- monoclinic zirconia (P2₁/c, monoclinic), Ge_{Zr}-Ge_{Zr}, ground-state structure at each charge state q: HSE06 (remark: the supercell may bias an open shell's anisotropy; not checked against measurements) strain derivative of the defect formation energy, dE_f/dε, for biaxial tension in the (001) plane, q = +1, E_F at the VBM 409 meV/%, strain derivative of the defect formation energy under uniaxial tension along [100], charge state +1, Fermi level at the VBM 75 meV/%
- gas-phase reaction Mo(CO)5 + SiH(OSiH3)3 → MoH(Si(OSiH3)3)(CO)5, second reactant: a molecular model of a hydride; surface modeled: silica: PBE0-D3(BJ)//ωB97X-D3(BJ) (remark: not checked against measurements; the saddle lies below the product; a lower saddle may exist; part of the path wasn't followed, so the barrier may be higher) H(TS) − ΣH(isolated reactants) at 298 K for the singlet path -83.6 kJ mol⁻¹
- amorphous InGaZnO₄ generated with a cooling rate of 270 K/ps, O atom (bonded to 2 Ga and 2 Zn; 3.17 Å from the defect) at an O vacancy with one H 2.1 Å away (charge -1; as H on metal; the missing O was bonded to 1 Ga and 3 Zn; the metals nearest to the vacant site are Ga at 1.7 Å, Zn at 1.8 Å, Zn at 2.0 Å, Zn at 2.6 Å and Zn at 2.7 Å): r²SCAN (remark: not checked against measurements; a learned potential made the glass; it may ionize in a larger cell; metals trap two of the electrons, and in HSE06 such forms are almost never as stable as charge +1; includes a lasting rearrangement of the glass; without the cell's charged background, about 0.2 eV higher per unit of positive charge; with the core hole its sign may differ) initial-state ΔBE(O 1s) vs. the O mean in the defect-free film 0.06 eV, initial-state O 1s core-level shift (CLS) from the same atom's binding energy in the pristine structure 0.02 eV
- elementary step CH₃CH₂OH(ads) → CH₂CH₂OH(ads) + H(ads) on Mo(110) at a toluene precoverage of 1.1 nm⁻², lateral cell area: 1.75 nm²: rev-vdW-DF2 d_TS(C-H), breaking bond 1.50 angstrom, ν_imag of the transition state (magnitude, slab frozen) 1077 cm^-1, net Bader charge of the adsorbate at the transition state -0.43 e, ΔZPE‡ (forward) -0.16 eV
- α-alumina, Hᵢ-Ca_{Al}, q = +2, S = 1, approximate C1 symmetry: HSE06 sum of Al atomic spin populations -0.03 electrons, sum of Ca atomic spin populations 0.03 electrons, sum of H atomic spin populations 0.00 electrons, sum of O atomic spin populations 2.00 electrons
- c-silicon, In_{Si}-Au_{Si}, charge -1, spin 1/2, about Cs symmetry, nucleus: Si with 4 Si at 2.35 to 2.37 Å, 2.36 Å from the atom with the most spin, mean of 2 alike: r2SCAN on HSE06 geometries local spin population from Voronoi analysis 0.033 electrons
- bare θ-TaN(0001), ending in Ta, surface Ta atom (bonded to 3 N, and to 2 C, O and Mo of the adsorbate; level with the adsorbate-free surface's top heavy atom) beside reacted Mo(CO)6 (split into C5MoO5 (on Ta) and CO (on Ta)), coverage 1.12 per nm²: PBEsol ΔSCF on r2SCAN+rVV10 geometries (remark: its lab check passed, but had no case like this; the surface is metastable, as it has a lower form; other products may be lower) binding energy offset of the tantalum 4f7/2 photoemission peak from the substrate's own peak -0.13 eV
- amorphous InGaO_x (In/Ga = 3/1), Ga atom (bonded to 4 O; 3.43 Å from the defect) at an O vacancy (charge +2; the missing O was bonded to 2 In and 2 Ga; nearest metals Ga at 2.3 Å, In at 2.3 Å, Ga at 2.4 Å, In at 2.6 Å and Ga at 3.4 Å): r²SCAN (remark: such values missed their lab check; a learned potential made the glass; includes a lasting rearrangement of the glass) ⁷¹Ga NMR quadrupolar coupling parameter C_Q 17.8 MHz, quadrupolar asymmetry 0.38
- gas-phase ion-pair formation e⁻ + NbCl5(NHMe2) → NbCl4(NHMe2)⁺ + Cl⁻ + e⁻: r2SCAN-D4//ωB97X-D3(BJ) (remark: not checked against measurements) E_th (thermochemical, 0 K) 6.57 eV
- hydroxylated α-cristobalite SiO₂(101) (single silanols, 4.9 OH/nm²), reaction O-AlMe(OiPr)* + N2O → O-Al(OMe)(OiPr)* + N2 (oxidant's insertion; following O-H* + AlMe2(OiPr) → O-AlMe(OiPr)* + CH4; the grafted Al is bonded to one O and one OH of the surface), lateral cell size 1.63 nm²: transition-state theory on HSE06-D3(BJ)//r2SCAN+rVV10 (remark: not checked against measurements) base-10 logarithm of the forward reaction rate constant (s⁻¹) from the adsorbed complex at 300 °C -5.4, base-10 logarithm of the forward reaction rate constant (s⁻¹) from the adsorbed complex at 400 °C -2.8
- bare (110) surface of GaAs, etch step *GaBr + Br2(g) → *GaBr-Br + Br (on 1 As), where Br is shared with Ga (Br2 splitting its Br-Br bond; once the site has reacted with 1 Br2), 1.35 nm² slab model: rev-vdW-DF2//r2SCAN+rVV10 (remark: not checked against measurements) E_ads of the reactant (negative if bound) -0.87 eV, product energy minus the sum of the isolated reactant energies -1.70 eV
- amorphous In-Ga-Zn-O (In:Ga:Zn = 1:3:2), O atom (bonded to 2 In and 2 Zn; 2.99 Å from the defect) at an O vacancy (charge 0; the missing O was bonded to 1 In and 2 Zn; nearest metals Zn at 1.8 Å, In at 1.8 Å, Zn at 1.8 Å, In at 3.4 Å and In at 3.4 Å): r²SCAN (remark: not checked against measurements; a learned potential made the glass; with the core hole its sign may differ) initial-state ΔBE(O 1s) vs. the O mean in the defect-free film -0.29 eV, initial-state O 1s core-level shift (CLS) from the same atom's binding energy in the pristine structure -0.10 eV
- SiO₂ on unstrained Si₀.₂₅Ge₀.₇₅(001), O atom (bonded to 2 Si at 1.61 to 1.68 Å with an angle of 119°; 3.1 Å from the defect's centre; 0.4 Å into the amorphous SiO2 from the interface) at a Ge dangling bond (backed by two Si and one Ge) (charge -1; 0.9 Å into the Si0.25Ge0.75 from the interface) in a stack: HSE06 ΔSCF (remark: atoms' shifts narrowly missed their lab check; one small model of the interface; the alloy is an ordered stand-in) O 1s binding energy shift relative to the average inside the defect-free amorphous SiO₂ -1.91 eV
- Si₃₀B₈O₇₂ glass (a borosilicate with cation ratio B:Si = 4:15), one NH3 molecule, at one cell's bottleneck, in a ring of 8 Si, 2 B and 10 O atoms, centred 2.02 Å from the nearest atom of the undisturbed glass, closest contact H to O 2.28 Å: rev-vdW-DF2 on r2SCAN+rVV10 geometries (remark: not checked against measurements; the glass is a bond-switching model) permeation activation energy E_P (maximum along the most favorable pathway through the glass, measured from the free gas) -0.01 eV, migration energy E_m (deepest site to the peak of the lowest-barrier path across the glass) 1.02 eV
- c-boron arsenide, Hᵢ-Be_{B}, charge 0, Cs symmetry, local vibrational mode: the 3rd highest of 5: r²SCAN (remark: may lie within the host's longitudinal optical band) fraction of the mode's kinetic energy localized on the defect's Be atom 0.43, fraction of the mode's kinetic energy on a nearby B atom (larger contribution of 2 such atoms) 0.08, squared amplitude of the normalized mass-weighted eigenvector on a nearby B atom (smaller value of 2 such atoms) 0.08, fraction of the mode's kinetic energy localized on the defect's H atom 0.05, tilt of the defect Be atom's oscillation direction away from ⟨110⟩ 0 °
- interstitial H near the interface of amorphous HfO2 on monolayer WS2, 0.4 Å into the monolayer WS2 from interface 2, bonded to 1 O at charge +1, bonded to 1 Hf at charge -1: HSE06+D3(BJ) (remark: one site in one model; one charge is only metastable; this method missed its lab check) (+1/-1) charge transition level above the a-HfO₂ VBM 4.14 eV, E_C − E_t (+1/-1, a-HfO₂) 1.42 eV
- dissociation of adsorbed H₂O into adsorbed OH and H on F-precovered Ru(0001) (11.8 F atoms per nm²), lateral cell area: 1.02 nm²: harmonic transition-state theory on optB88-vdW//rev-vdW-DF2 (remark: the same calculation in rev-vdW-DF2 missed its lab check on clean surfaces' barriers; the barrier may be too high, as the path starts above the reactants' lowest state) base-10 logarithm of the forward reaction rate constant in s⁻¹ at 200 °C -10.4, base-10 logarithm of the forward reaction rate constant in s⁻¹ at 300 °C -6.3, base-10 logarithm of the forward reaction rate constant in s⁻¹ at 400 °C -3.3, log10 of the reverse rate constant in s⁻¹ at 300 °C, per site at unit coverages 7.4, decadic logarithm of the reactive sticking coefficient at 300 °C in the absence of blocking by the layer -10.6
- Mn solute at the Ir Σ5(310)[001] STGB (fcc), dopant on Ir site, 1.07 dopant atoms/nm²: PBEsol + Landauer transport (remark: the same calculation in r2SCAN missed its lab check on pure metals' clean boundaries; what a magnetic solute adds depends strongly on the functional; may not be converged) spin-up specific resistance 1.58 fΩ m², spin-down areal resistance 1.55 fΩ m²
- N₂H₄* on hfac-precovered Rh(211) (1.7 hfac/nm²), 1.78 nm² cell, hfac: hexafluoroacetylacetonate: RPBE//rev-vdW-DF2 (remark: the same calculation in rev-vdW-DF2 missed its lab check on clean surfaces; the layer rearranges into a higher form than its reference, and a lower one may exist; the layer has a lower arrangement that the search missed; the search may have missed a lower arrangement of the layer; the clean surface's cell may differ in width) change in adsorption energy relative to the clean surface (positive = weaker binding) -0.04 eV
- Si-N cleavage reaction in silicon nitride wet etching by aqueous OH⁻ (model cluster SiF₃-N(SiH₃)₂), with 1 more explicit water and 1 M etchant, adduct-forming associative path: r2SCAN-D4/SMD//B3LYP-D4 (remark: this method missed its lab check; with so few waters the separated reactants lie too high, so the etchant seems too reactive) Gibbs energy change ΔG for forming the prereaction complex from the separated reactants at 25 °C 26.6 kJ mol⁻¹, G(adduct intermediate) − G(separated reactants) at 25 °C -106.6 kJ mol⁻¹, free energy of the second transition state (Si–N bond breaking and 2 hydrogen transfers) with respect to the isolated reactants at 25 °C -25.8 kJ mol⁻¹, G_rel of the product complex (25 °C, reference: infinitely separated reactants) -125.1 kJ mol⁻¹
- SiHI₂ on IrSi(011) (axes b < a < c), Si termination, precovered with 7.6 Si per nm², lateral cell area: 1.57 nm²: r2SCAN+rVV10//rev-vdW-DF2 (remark: the same calculation in rev-vdW-DF2 missed its lab check on clean surfaces) formation energy w.r.t. HI(g) + SiH₄(g) + H₂(g) -4.02 eV
- OH/H-terminated GaN(10-10) (OH on every top Ga, H on every top N) with 8.1 HCl nm⁻² adsorbed, removal of one surface atom as NH3(g), A = 0.99 nm² per surface cell: RPBE//r2SCAN+rVV10 (remark: not checked against measurements; a rebuilt layer, which a real surface needn't reach; an upper bound) E_removal (easiest site found, any ligands from the surface) 1.95 eV
- gaseous TaH3, name: tantalum trihydride: binary-encounter-Bethe (BEB) theory on G0W0 levels//ωB97X-D3(BJ) (remark: not checked against measurements) Maxwellian-averaged ionization rate coefficient at an electron temperature of 2 eV 6e-16 m³/s, Maxwellian-averaged ionization rate coefficient at an electron temperature of 3 eV 3.6e-15 m³/s, Maxwellian-averaged ionization rate coefficient at an electron temperature of 5 eV 1.8e-14 m³/s, Maxwellian-averaged ionization rate coefficient at an electron temperature of 10 eV 7.3e-14 m³/s
- WOF₄* → WOF₃* + F* on H-precovered, Si-terminated tetragonal WSi₂(112) (7.2 H/nm²), lateral cell area: 1.24 nm²: RPBE//rev-vdW-DF2 (remark: the barrier may be too high, as the path starts above the reactants' lowest state; the layer rearranges into a higher form than its reference, and a lower one may exist; it binds differently on the clean surface; the clean surface's value is doubtful) change in apparent activation energy relative to the clean surface, both measured from the gas phase 0.53 eV